Simulation summary

When Zr(cyclo[CCHCHCHCH]) adsorbed on Si-terminated ZrSi2(021) (axes c < a < b) is calculated with rev-vdW-DF2, the d_min(Zr–Si), adsorbate Zr to surface Si is 2.57 Å, the shortest Zr_ads–Zr_surf distance is 3.17 Å, the d_min(C–Si), adsorbate C to surface Si is 1.89 Å, the longest intra-adsorbate Zr-C bond length is 2.51 Å and the longest C–C bond in the adsorbed species is 1.45 Å.